Simulation summary

GGA-PBEsol predicts that the square-microfaceted, densely packed step (type A) on the (111) surface, terminated by N atoms, of TiN in Fm-3m, #225 ((112) vicinal, 6.9 Å terraces, step height 1 layer, no reconstruction, 2nd-lowest-energy edge termination (PBEsol, midpoint μ), min. CN = 3 at Ti, N deficit 1.3 atoms/period vs bulk + terraces, reported site: N with CN = 5 (r_cut = 2.53 Å)) has an outward displacement from the bulk site (normal to the vicinal surface) of 0.02 Å and a mean change in its bond lengths from the bulk of -2.1 %.